DFT results

compound  space group  system  functional  computed band gap [eV]
ordered KBr0.5I0.5  R-3m  -  RS-DDH  6.22
Zr2SnPtSe8  P3m1  +3% (0001) biaxial strain, out-of-plane dimension fixed  HSE06+D3(BJ)  0.33